{"formula": "TiRu₂IrCo₄", "sg": "C2/m, No. 12", "case": "zinc dopant on a cobalt site (site 1 of 3), sublattice concentration 1/16", "xc": "DFT-PBEsol", "unit cell dimension a [Å]": 8.854, "length of lattice vector b [Å]": 5.156, "c lattice constant [Å]": 5.134, "mean dopant–neighbour distance over the 12 closest atoms [Å]": 2.618, "ΔV_atom/V_atom [%]": 0.959}
{"formula": "Sr₄SnPbS₆", "sg": "C2, No. 5", "xc": "BLYP", "remark": "doubtful: it includes the strain energy of another functional's geometry", "ΔH_f [eV per atom]": -1.86}
{"formula": "Ca₂Hf₃O₈ (110)", "sg": "C2/m, No. 12", "case": "film thickness 10.9 Å", "xc": "N12", "IP [eV]": 5.76}
{"formula": "Ga₂PSb (010)", "sg": "Cm, No. 8", "case": "film thickness 10.2 Å", "xc": "DFT (r2SCAN)", "calculated minimum direct band gap [eV]": 1.136}